According to PBEsol ΔSCF on HSE06 geometries, an O atom (bonded to 1 Ga at 1.84 Å, 2 Zn at 1.95 to 2.05 Å and 1 In at 2.21 Å; 3.0 Å from the defect's centre; 4.1 Å into the amorphous InGaZn4O7 from the interface) at C on O's site with added H (charge 0; spin moment 1 μB; 1.4 Å into the amorphous InGaZn4O7 from the interface) in a stack of a-Al2O3/a-InGaZn4O7 stack (remark: atoms' shifts narrowly missed their lab check; one small model of the interface; includes a wider rearrangement of the stack; atoms move off their sites) has an initial-state part of the O 1s shift (relative to the mean line inside the amorphous InGaZn4O7 without the defect) of 0.21 eV and a final-state (screening) part of the O 1s shift (relative to the mean line inside the amorphous InGaZn4O7 without the defect) of 0.21 eV.

According to r²SCAN ΔSCF, Ga on Si's site next to Mg on Si's site in alpha-quartz SiO2 in P3221 (charge -1, atom: O with 1 O at 1.52 Å, 1 Ga at 1.97 Å and 1 Mg at 1.98 Å, 2.0 Å from the defect) (remark: such values missed their lab check) has an initial-state part of the O 1s shift (relative to the perfect crystal) of 0.97 eV.

At the PBEsol ΔSCF on HSE06 geometries level, an O atom (bonded to 2 Si at 1.61 to 1.62 Å with an angle of 155°; 4.1 Å from the defect's centre; 0.3 Å into the amorphous SiO2 from the interface) at a Si vacancy with added 3 H (charge 0; spin moment 1 μB; 3.3 Å into the Si from the interface) in a stack of SiO2 on Si(001) (model 3) (remark: atoms' shifts narrowly missed their lab check; one small model of the interface) shows an initial-state part of the O 1s shift (relative to the same atom without the defect) of -0.01 eV and a final-state (screening) part of the O 1s shift (relative to the same atom without the defect) of 0.03 eV.

At the r²SCAN ΔSCF on r²SCAN+rVV10 geometries level, an O atom (bonded to H and C; donating an H bond to F) of intact adsorbed HCOOH on amorphous HfO2 with 6.7 F per nm² (coverage 0.84 per nm²) (remark: not checked against measurements; one small patch, and a learned potential made the glass; the surface is metastable, as it has a lower form; at best metastable, as a reacted form is lower; a bond of the surface opens) shows an initial-state part of the O 1s shift (relative to O bonded to H and C in gaseous HCOOH) of 0.86 eV.